crystal & method & static dielectric constant \\
\hline
cubic perovskite CsMgF3 & DFT-PBEsol & 7.4 \\